Calculated properties

Compound	Space group	System	Theory	Remark	Formation enthalpy [eV]
orthorhombic Sn₇ZnO₈	Amm2	neutral tin vacancy defect (site 5 of 5), pure-element reservoirs, 32-atom supercell	HSE06+D3(BJ)	doubtful: it includes the strain energy of another functional's geometry	3.4
trigonal Sc₂Pd₃Al	P3̄m1	neutral palladium vacancy defect (next to 1 Al, 6 Pd and 7 Sc), pure-element reservoirs, 48-atom supercell	r2SCAN+SOC	doubtful: it includes the strain energy of another functional's geometry	2.0
Sc2IrBiO8	Cmmm	neutral O vacancy (next to 1 Bi, 1 Ir and 1 Sc), 24-atom cell, from the pure elements	HSE06	not the ground state; doubtful: it includes the strain energy of another functional's geometry	2.6
Ca2PdZn3Al4	P-4m2	neutral Zn-on-Al antisite (site 3 of 3), 30-atom cell, from the pure elements	r2SCAN	-	0.3
monoclinic MgZn₅S₃Se₃	Cm	neutral sulfur vacancy defect (next to 4 Zn), pure-element reservoirs, 36-atom supercell	PBEsol	-	3.8
monoclinic CaMg₆Cu₆	C2/m	neutral copper vacancy defect (site 2 of 2), pure-element reservoirs, 26-atom supercell	r2SCAN	-	1.2
tetragonal Ba₂Ti₅O₉	P4/mmm	neutral titanium vacancy defect (6-fold site), pure-element reservoirs, 32-atom supercell	LDA	doubtful: it includes the strain energy of another functional's geometry	8.2
RhPd4	R-3m	neutral Pd vacancy (next to 9 Pd and 3 Rh), 35-atom cell, Pd-rich	SevenNet-0 (machine-learned potential)	-	1.0